{"compound": "orthorhombic In₃GaAs₃Sb", "space_group": "Pmm2", "method": "DFT-r2SCAN", "lattice constant a [Å]": 4.311, "lattice constant b [Å]": 8.666, "lattice constant c [Å]": 6.103}
{"compound": "RbK4F5", "system": "(110) film, about 11 Å thick ({321} on the underlying cubic axes)", "method": "DFT-PBEsol", "lattice constant a [Å]": 6.576, "lattice constant b [Å]": 8.495, "mean distance to the nearest neighbour [Å]": 2.519, "height between the outermost atoms [Å]": 9.735}
{"compound": "tetragonal nickel germanide", "space_group": "P4/nmm", "system": "Pt on the Ni site, 1/16 substitution", "method": "DFT-r2SCAN", "lattice constant a [Å]": 3.312, "lattice constant c [Å]": 4.804, "mean distance from the doped site to its 10 nearest neighbours [Å]": 2.649, "change in volume per atom [%]": 1.720}
{"compound": "SrCuP", "space_group": "P-6m2", "method": "DFT-r2SCAN", "lattice constant a [Å]": 4.072, "lattice constant c [Å]": 4.338}